DFT results

Task: estimate the transition-state theory on optB88-vdW//r2SCAN+rVV10 result for tricarbonyl(1,3-cyclohexadiene)ruthenium adsorbed on a full inhibitor layer of acetic acid (bound by AcOH + NH2* → C2H3O2* + NH3; 4.3 per nm²), less one molecule per cell, on amorphous Si$_{3}$N$_{4}$ with 4.3 NH$_{2}$ and 4.3 NH per 100 Å² of surface (lateral cell area 1.16 nm², under 10 Pa of gas) (remark: not checked against measurements; one patch of a glass that a learned potential made; the slab has a lower form; with estimated vibrations).
Answer: log₁₀ of the equilibrium fractional surface coverage of the undissociated molecule at 250 °C, reactions excluded -5.6

Q: What does transition-state theory on optB88-vdW//r2SCAN+rVV10 give for bis(ethylcyclopentadienyl)ruthenium adsorbed on a full inhibitor layer of 1,2,4-triazole (bound by triazole → C2H2N3* + ½ H2; 5.6 per nm²), less one molecule per cell, on clean TiN(100) (lateral cell area 1.78 nm², under 10 Pa of gas) (remark: not checked against measurements; with estimated vibrations)?
A: The log₁₀ of the equilibrium fractional surface coverage of the undissociated molecule at 250 °C, reactions excluded is -4.0.

Q: What does transition-state theory on optB88-vdW//r2SCAN+rVV10 give for aniline adsorbed on (0001) surface of ruthenium with all fcc hollow sites occupied by hydrogen atoms (lateral cell area 1.01 nm², under 10 Pa of gas) (remark: not checked against measurements)?
A: The log₁₀ of the equilibrium fractional surface coverage of the undissociated molecule at 250 °C, reactions excluded is -5.4.

Q: What does transition-state theory on optB88-vdW//r2SCAN+rVV10 give for bis(tert-butylimido)bis(dimethylamido)molybdenum adsorbed on a full inhibitor layer of bis(dimethylamino)dimethylsilane (bound by SiMe2(NMe2)2 + H* → SiC4H12N* + C2H7N; 2.1 per nm²) on a-SiO$_{2}$ (4.1 OH/nm²) (lateral cell area 1.45 nm², under 10 Pa of gas) (remark: not checked against measurements; one patch of a glass that a learned potential made; the slab has a lower form; with estimated vibrations)?
A: The log₁₀ of the equilibrium fractional surface coverage of the undissociated molecule at 250 °C, reactions excluded is -5.7.